fourth transition structure for aqueous-phase cleavage of Si-N in SiF3-N(CH3)SiH3 by HF, as a cluster model of SiCN, 3 further explicit waters, etchant at 1 mol/L, associative path; at this point: Si-N breaks and H transfer / ωB97M-V/SMD//B3LYP-D4 / Wiberg bond index of the Si–N bond to the leaving group: 0.04 / IAO charge on the central Si atom: 2.05 e / q_IAO(leaving N): -0.85 e
orthorhombic NiSi (nickel monosilicide) (Pnma), Pt-O pair (Pt on Ni's site and O off-centre on a vacant Ni site), MnP-type lattice, 96-site supercell, 3.42 Å apart on sites 3.34 Å apart, with 1 host neighbour(s) in common, O next to 3 Si / RPBE on rescaled r2SCAN geometries (remark: not checked against measurements; may include binding to the vacancy beside O; the interaction reaches far, so further shells and periodic images may matter) / pair binding energy (positive when binding is favorable): 0.126 eV